Calculated properties

## Cu(111) (clean surface), bis(cyclopentadienyl)ruthenium adsorbed on a full inhibitor layer of 3-hexyne (bound by hexyne → C6H9* + ½ H2; 2.7 per nm²), less one molecule per cell,, 1.48 nm² periodic slab model
r2SCAN+rVV10 results
shortest adsorbate–surface H–Cu distance (H of the adsorbate, Cu of the surface): 2.72 Å
Ru height of the precursor above the pristine layer's top heavy atom: 1.1 Å
net Bader charge of the adsorbed molecule: -0.04 e